At the PBEsol on r²SCAN geometries level, the point defect Co(Ta) in Ta (Im-3m) (remark: not checked against measurements) shows a solution energy (against bulk Co) of 0.04 eV. At the r2SCAN level, O-vacancy defect in amorphous InGaZnO4 (E_F at CBM, ½O2 as reference state, 168-atom structure no. 5) (remark: a learned potential made the glass; not checked against measurements; corrected for the glass's own relaxation) shows a lowest formation energy plus long-range migration barrier (charge +2) of 3.30 eV. At the LAK + defect scattering theory level, off-center Cl on Al's site in CuAl (C2/m) (the 2d Al site, cell with β = 125°) (remark: not checked against measurements) shows a residual resistivity in the dilute limit (averaged over directions) of 19.9 μΩ cm per at.%. At the r2SCAN level, the Si-terminated fluorite CoSi2(111)/Cl/Si-terminated fluorite CoSi2(111) junction with 3.3 Cl atoms/nm² (from bottom to top, no twist between close-packed directions, aligned leads) (remark: this method missed its lab check; an idealized interface; the parted faces rebuild; a lower structure may exist) shows a work of separation (at the weakest cut) of 1.59 J/m². At the HSE06 level, V_O near the interface of m-HfO2 (001) over amorphous SiO2 (0.2 Å into the monoclinic HfO2 from interface 1, at a site bonded to 2 Hf + 1 Si) (remark: one site in one model; shallow levels aren't counted; the defect moves or rebonds away from this site) shows a stable charge with the Fermi level at the VBM of monoclinic HfO2 of 2 e and a stable charge with the Fermi level at the CBM of monoclinic HfO2 of -2 e. At the B2GP-PLYP-D3(BJ)//ωB97X-D3(BJ) level, gas-phase SnH2(NH2)2 fragmenting into SnH(NH2)2 and atomic hydrogen (remark: not checked against measurements) shows a bond dissociation energy at 0 K of 2.96 eV. According to r²SCAN+rVV10, XeF2 adsorbed on bare NiSi(010), in the setting Pnma, whose b is the shortest axis (coverage 0.89 per nm², reacted: split into Xe (on Ni) and 2 × F (on Si), 2 Xe-F bonds opened) (remark: not checked against measurements; the thin slab distorts; the surface is metastable, as it has a lower form) has a reactive adsorption energy from the gas (negative if exothermic) of -8.28 eV. According to ωB97M-V//ωB97X-D3(BJ), the gas-phase dissociative electron attachment e⁻ + GaMe2(StBu) → GaMe(StBu) + CH3⁻ (remark: not checked against measurements) has a thermochemical threshold energy at 0 K of 3.11 eV. According to r²SCAN on r²SCAN+rVV10 geometries, an F atom (bonded to W, and to Al of the surface; F-W 2.07 Å, F-surface Al 1.86 Å; one of 2 alike) of intact adsorbed WF6 on clean NiAl(110) (areal coverage of 1.08 per square nanometer) (remark: partly dissociated, with a bond stretched by over 18%; may be in another magnetic state; at best metastable, as a reacted form is lower) has a Bader charge of F (ground state) of -0.80 e, a Bader charge of F (with the core hole, counting its charge) of -0.09 e and an adsorbate's gain of Bader electrons with the core hole (which overstates the charge transfer) of 0.62. At the rev-vdW-DF2//r²SCAN+rVV10 level, octafluorocyclobutane adsorbed on β-Si3N4(0001) with 6.0 NH2 and 6.0 NH per nm² (undissociated, 0.67 molecules/nm²) (remark: not checked against measurements) shows an adsorption energy (negative if bound) of -0.18 eV. At the r²SCAN+rVV10//rev-vdW-DF2 level, CCHCHCHCHC adsorbed on Si-terminated C54-TiSi2(111) (remark: the same calculation in rev-vdW-DF2 missed its lab check) shows a formation energy (against CH4(g) and H2(g)) of 8.24 eV. According to r²SCAN+rVV10, Mn_4/NH-TiN(111) (full NH layer on the next N sites) (remark: an idealized termination; this method missed its lab check; reactions weren't searched for, so a lower one may exist) has an energy of a form that breaks surface bonds, relative to the lowest intact form of -1.28 eV. At the HSE06 level, a vacancy of Si in ZrSiO4 (I41/amd) (charge -3, spin 1/2, about Cs symmetry, nucleus: Zr with 8 O at 2.06 to 2.27 Å, 2.06 Å from the atom with the most spin) (remark: this charge is never the stable one) shows a net spin on the atom (in its Voronoi cell) of -0.006 electrons, a net s spin on the atom (in its PAW sphere) of -0.001 electrons, a net p spin on the atom (in its PAW sphere) of 0.001 electrons, a net d spin on the atom (in its PAW sphere) of -0.006 electrons and a net f spin on the atom (in its PAW sphere) of 0.001 electrons. According to r²SCAN+rVV10, the (010) crystal face of the monoclinic P21/c polymorph of HfO2 (bare, lowest termination found) (remark: not checked against measurements) has a surface energy of 1.82 J/m². According to transition-state theory on optB88-vdW//r²SCAN+rVV10, the reaction CF3C2H4SH → C3H4F3S* + H* (by S-H scission, opening one of the surface's Si-O bonds) on methylated a-SiO2 (SiOCH model) with 2.8 Si-CH3 and 1.4 OH per nm² (1.45 nm² periodic slab, gas held at 10 Pa) (remark: r2SCAN+rVV10 missed its lab check on sticking probabilities; one patch of a glass that a learned potential made; the product can fall back, so it assumes a further step that takes 1 s; the slab may have a lower form; with estimated vibrations) has a log10 of the net rate per site in s⁻¹, ignoring competing reactions (150 °C) of -17.0, a log10 of the net rate per site in s⁻¹, ignoring competing reactions (250 °C) of -16.6, a log10 of the net rate per site in s⁻¹, ignoring competing reactions (350 °C) of -16.2 and a log10 of the net rate per site in s⁻¹, ignoring competing reactions (450 °C) of -16.0. At the HSE06 level, the P21/c monoclinic phase of ZrO2 with Sc dopants on 9.38% of cation sites and V co-dopants on 9.38% (0 GPa, Zr26Sc3V3O64 quasirandom supercell, single configuration) (remark: not checked against measurements) shows a mean optical permittivity of 4.65.